{"compound": "AuBa₂P", "space_group": "I4/mmm, No. 139", "method": "SOGGA11", "volume per atom [Å³/atom]": 31.3}
{"compound": "ordered RuGe₀.₅Sn₀.₅", "space_group": "P4/mmm, No. 123", "system": "neutral Ru vacancy, calculated in a cell of 32 atoms", "method": "r2SCAN meta-GGA", "average outward breathing displacement of the defect's nearest neighbours [Å]": -0.031, "maximum host-atom displacement [Å]": 0.088}
{"compound": "Sn₂Te₃", "space_group": "R3̄m, No. 166", "system": "nanosheet, number of layers: 1", "method": "rVV10", "remark": "doubtful", "cleavage energy [J m-2]": 0.48}
{"compound": "LiO8", "space_group": "P-1", "method": "r2SCAN+D3(BJ)", "average DOS within approximately ±0.4 eV of the Fermi level [states/eV per atom]": 0.300}
{"compound": "Mo₄WS₄Se₆", "space_group": "Cm, No. 8", "system": "nanosheet, N = 2 layers", "method": "HSE06+D3(BJ)", "remark": "doubtful", "ionization energy [eV]": 5.85}
{"compound": "TiS₂I₂", "space_group": "C2/m, No. 12", "system": "neutral Ti antisite on the I site, calculated in a cell of 30 atoms", "method": "vdW-DF-cx", "net spin magnetic moment per cell [μB]": 3, "max. atomic spin moment ms [μB]": 1.306}
{"compound": "ZrAg₂Sr₂S₅ (010)", "space_group": "C2/m, No. 12", "system": "7.7 Å thick film", "method": "HISS", "computed band-gap energy [eV]": 3.32}
{"compound": "Mo₅V₃N₈", "space_group": "P3̄m1, No. 164", "system": "Cl atom occupying a N lattice site (next to 3 Mo and 3 V), substituted fraction x = 1/16", "method": "MACE-MPA-0 (machine-learned potential)", "substitutional energy [eV]": 2.98}
{"compound": "ZrPd14Au", "space_group": "P4/mmm", "system": "neutral Zr-on-Pd antisite (site 5 of 5), 32-atom cell", "method": "TM", "average DOS within approximately ±0.4 eV of the Fermi level [states/eV per atom]": 0.887}
{"compound": "ZrNiP₂ (100)", "space_group": "P4/nmm, No. 129", "system": "5.4 Å thick film", "method": "PET-OMat-S (machine-learned potential)", "surface formation energy [J m-2]": 1.52}
{"compound": "A15 Mo₃Si", "system": "W atom occupying a Si lattice site, substituted fraction x = 1/8", "method": "r2SCAN meta-GGA", "cell parameter a [Å]": 4.908, "average bond length at the dopant site (12 nearest neighbors) [Å]": 2.777, "volume change per atom [%]": 1.397}
{"compound": "Rh₅Nb", "space_group": "Cmmm, No. 65", "method": "HISS", "computed band-gap energy [eV]": 0.00}
{"compound": "Sc3Zr2N4", "space_group": "R-3m", "method": "HISS", "average DOS within approximately ±0.2 eV of the Fermi level [states/eV per atom]": 0.245}
{"compound": "RhPt8Al2", "space_group": "C2/m", "system": "(001) surface, 17.7 Å film", "method": "TM", "vacuum work function [eV]": 4.82}
{"compound": "Pd₃Se (110)", "space_group": "I4̄, No. 82", "system": "14.3 Å thick film", "method": "HSE06 hybrid DFT", "average DOS within approximately ±0.2 eV of the Fermi level [states/eV per atom]": 0.297}
{"compound": "Ga₃In₃STe₅", "space_group": "Cm, No. 8", "system": "nanosheet, number of layers: 1", "method": "rVV10", "computed smallest valence-to-conduction band gap at the same k-point [eV]": 1.064}
{"compound": "CdZn2STe2", "space_group": "I-4m2", "system": "(100) surface, 6.3 Å film", "method": "r2SCAN+D3(BJ)-ATM", "surface formation energy [J m-2]": 0.42}
{"compound": "RuV₂Ti", "space_group": "F4̄3m, No. 216", "method": "PET-OMAD-S (machine-learned potential)", "isotropic aggregate VP [km s⁻¹]": 5.851, "polycrystalline transverse sound velocity [km s⁻¹]": 2.582, "elastic Debye temperature θD [K]": 364.4}
{"compound": "BiPd₂Te₃", "space_group": "P3̄m1, No. 164", "system": "Se atom occupying a Te lattice site, substituted fraction x = 1/18", "method": "r2SCAN meta-GGA", "substitutional energy [eV]": 0.05}
{"compound": "Zr₃Hf₉N₅F", "space_group": "P1, No. 1", "system": "widely separated impurity pair", "method": "r2SCAN+D3(BJ)-ATM", "average DOS within approximately ±0.4 eV of the Fermi level [states/eV per atom]": 0.523}
{"compound": "BaZn2Al5", "space_group": "Immm", "method": "r2SCAN meta-GGA", "average DOS within approximately ±0.4 eV of the Fermi level [states/eV per atom]": 0.274}
{"compound": "Zn₆Cu₂Mg", "space_group": "C2/m, No. 12", "method": "DFT (PBEsol)", "volume per atom [Å³/atom]": 13.7}
{"compound": "AlPtLa₂ (112̄0)", "space_group": "R3m, No. 160", "system": "13.6 Å thick film", "method": "r2SCAN+rVV10", "vacuum work function [eV]": 3.32}
{"compound": "GaIr₆Mo", "space_group": "P4/mmm, No. 123", "method": "vdW-DF-cx", "remark": "doubtful: it includes the strain energy of another functional's geometry", "formation energy from the elements [eV per atom]": -0.28}